Q: What does r2SCAN+rVV10 on r2SCAN geometries give for an extra Rh atom in amorphous La2O3 (Fermi level at mid-gap) (remark: not checked against measurements; a learned potential made the glass)?
A: The most stable charge state is 1 e.

Task: estimate the HSE06 on r2SCAN geometries result for an Sn atom dissolved interstitially in amorphous La2O3 (midgap Fermi level) (remark: not checked against measurements; a learned potential made the glass; this method may prefer other sites).
Answer: most stable charge state 2 e